With LDA, we obtain for ε-ZrH2 (pressure: 12 GPa) a theoretical band gap of 0.00 eV.